First-principles data

ordered PbSnS₀.₅Te₁.₅ (space group Pmmm, orthorhombic) / PET-OMAD-S (machine-learned potential) / compression modulus: 46 GPa